- 5-layer stack of BN in Ab Ca Bc Ab Ba stacking, stacking notation starts at the bottom, capitals mark anions: LDA (remark: not checked against measurements) valence band maximum relative to the vacuum above -6.134 eV, conduction band minimum relative to the vacuum above -2.250 eV
- the reaction CH2NH* → CH2N* + H* on Al/Ni-terminated NiAl(110): rev-vdW-DF2 (remark: not checked against measurements) reaction energy (each species adsorbed separately) -0.32 eV